{"formula": "orthorhombic Ti6AuC4", "sg": "Cmcm, orthorhombic", "xc": "DFT (r2SCAN)", "⟨V_Bader⟩(Ti) [Å^3]": 9.2, "⟨V_Bader⟩(Au) [Å^3]": 25.5, "⟨V_Bader⟩(C) [Å^3]": 13.4}
{"formula": "orthorhombic Na2LiBr3", "sg": "Immm, orthorhombic", "xc": "r2SCAN+rVV10", "⟨V_Bader⟩(Na) [Å^3]": 9.2, "⟨V_Bader⟩(Li) [Å^3]": 4.2, "⟨V_Bader⟩(Br) [Å^3]": 40.2}
{"formula": "triclinic C40H34N4", "sg": "P-1, triclinic", "xc": "r2SCAN+rVV10", "⟨V_Bader⟩(C) [Å^3]": 10.5, "⟨V_Bader⟩(H) [Å^3]": 6.3, "⟨V_Bader⟩(N) [Å^3]": 14.2}
{"formula": "monoclinic Ni5P", "sg": "C2/m, monoclinic", "xc": "DFT (r2SCAN)", "⟨V_Bader⟩(Ni) [Å^3]": 10.2, "⟨V_Bader⟩(P) [Å^3]": 11.8}
{"formula": "hexagonal HfPtZn", "sg": "P-62m, hexagonal", "xc": "DFT (r2SCAN)", "⟨V_Bader⟩(Hf) [Å^3]": 13.5, "⟨V_Bader⟩(Pt) [Å^3]": 23.8, "⟨V_Bader⟩(Zn) [Å^3]": 13.8}
{"formula": "ScNi2Ge", "sg": "Cmcm", "xc": "DFT (r2SCAN)", "⟨V_Bader⟩(Sc) [Å^3]": 10.5, "⟨V_Bader⟩(Ni) [Å^3]": 15.0, "⟨V_Bader⟩(Ge) [Å^3]": 15.8}
{"formula": "monoclinic K3Ba2AmO6", "sg": "C2/m, monoclinic", "xc": "DFT (r2SCAN)", "⟨V_Bader⟩(K) [Å^3]": 20.6, "⟨V_Bader⟩(Ba) [Å^3]": 25.0, "⟨V_Bader⟩(Am) [Å^3]": 15.0, "⟨V_Bader⟩(O) [Å^3]": 17.1}
{"formula": "monoclinic Ca4Ru2O9", "sg": "P21/c, monoclinic", "xc": "DFT (r2SCAN)", "⟨V_Bader⟩(Ca) [Å^3]": 11.4, "⟨V_Bader⟩(Ru) [Å^3]": 9.9, "⟨V_Bader⟩(O) [Å^3]": 13.1}
{"formula": "orthorhombic Ba5Ir2O10", "sg": "C2221, orthorhombic", "xc": "DFT (r2SCAN)", "⟨V_Bader⟩(Ba) [Å^3]": 23.4, "⟨V_Bader⟩(Ir) [Å^3]": 11.0, "⟨V_Bader⟩(O) [Å^3]": 13.8}
{"formula": "hexagonal Cr3GaC2", "sg": "P63/mmc, hexagonal", "xc": "DFT (r2SCAN)", "⟨V_Bader⟩(Cr) [Å^3]": 9.1, "⟨V_Bader⟩(Ga) [Å^3]": 17.9, "⟨V_Bader⟩(C) [Å^3]": 10.2}
{"formula": "orthorhombic Cr5Rh6Cu", "sg": "Immm, orthorhombic", "xc": "DFT (r2SCAN)", "⟨V_Bader⟩(Cr) [Å^3]": 10.3, "⟨V_Bader⟩(Rh) [Å^3]": 16.4, "⟨V_Bader⟩(Cu) [Å^3]": 11.2}
{"formula": "Zr3Ru2Cu", "sg": "P4/mmm", "xc": "DFT (r2SCAN)", "⟨V_Bader⟩(Zr) [Å^3]": 13.8, "⟨V_Bader⟩(Ru) [Å^3]": 21.9, "⟨V_Bader⟩(Cu) [Å^3]": 18.6}